With r²SCAN+rVV10, we obtain for the iron(110)/X1 oxyorthosilicate-type lanthanum oxyorthosilicate (1̄01) interface an interfacial distance of 1.97 Å. Calculations on the rhodium(111)/orthorhombic perovskite-type calcium zirconate (001) interface with r²SCAN+rVV10 with HSE06 band edges yield a Schottky barrier Φn of 2.21 eV. With r2SCAN meta-GGA, we obtain for a Hf₂Pd/zinc oxide (0001) Schottky junction an interface energy E_int of -5.01 J/m2. Calculations on P6/mmm CoSn(10-10) on Pmmn Cu3Sn(001) with r²SCAN+rVV10 yield a separation work of 2.85 J/m2, a minimum interfacial distance of 2.57 Å and a Φ(CoSn) − Φ(Cu₃Sn) of -0.29 eV. Calculations on the interface between largely disordered NiPb and zirconia with r²SCAN with HSE06 band edges (remark: a learned potential made the glass; doubtful) yield a Schottky barrier Φp of 3.914 eV. With r2SCAN meta-GGA, we obtain for the interface between CaSn and hafnium oxide (remark: a learned potential made the glass) a separated-electrode WF of 2.759 eV and an unrelaxed work of separation of 2.067 J/m2. With r²SCAN+rVV10 with HSE06 band edges, we obtain for a cubic scandium trialuminide (100)/rock-salt potassium fluoride (100) Schottky contact (remark: this method failed a lab check: a barrier's change between two metals on one substrate) a Schottky barrier Φn of 0.19 eV and a Schottky barrier Φp of 8.21 eV. Calculations on NiAs-type rhodium monotelluride (101̄1) on orthorhombic diniobium carbide (100) with r²SCAN+rVV10 yield a separation work of 3.22 J/m2, a minimum interfacial distance of 2.06 Å and a Φ(RhTe) − Φ(Nb₂C) of 1.22 eV.